Al2TeSe2 (space group I41md)
functional: r²SCAN+rVV10
average volume per atom: 28.2 Å^3/atom

CuZr2Sb3 (space group P21/m)
functional: r²SCAN+rVV10
heat of formation: -0.54 eV per atom

ZnIn2TeS3 (space group P2/m)
functional: r²SCAN+rVV10
shear modulus G: 18 GPa
modulus of elasticity in tension: 47 GPa

ZrIr3Si2 (space group C2/m)
functional: r²SCAN+rVV10
shear modulus G: 97 GPa
modulus of elasticity in tension: 258 GPa